Simulation summary

TiMgTb₂O₆ (space group P2₁/c, monoclinic)
functional: Boltzmann equation in r²SCAN
fraction of the phonon thermal conductivity carried by interband tunneling at 300 K (r2SCAN BTE): 9.18 %
κL anisotropy (max/min) at 300 K from the r²SCAN phonon BTE: 1.12
lattice contribution to the thermal conductivity along the least conducting axis at 300 K, calculated by solving the BTE with the r²SCAN functional: 5.01 W m⁻¹ K⁻¹
average phonon linewidth-to-frequency ratio at 300 K from the Boltzmann transport equation with r2SCAN: 2.46 %
average lattice thermal conductivity at 300 K (r2SCAN): 5.32 W m⁻¹ K⁻¹

zircon-type YAsO₄
functional: Boltzmann equation in r²SCAN
fraction of the phonon thermal conductivity carried by interband tunneling at 300 K (r2SCAN BTE): 3.34 %
κL anisotropy (max/min) at 300 K from the r²SCAN phonon BTE: 1.62
lattice contribution to the thermal conductivity along the least conducting axis at 300 K, calculated by solving the BTE with the r²SCAN functional: 11.07 W m⁻¹ K⁻¹
average phonon linewidth-to-frequency ratio at 300 K from the Boltzmann transport equation with r2SCAN: 1.23 %
average lattice thermal conductivity at 300 K (r2SCAN): 13.37 W m⁻¹ K⁻¹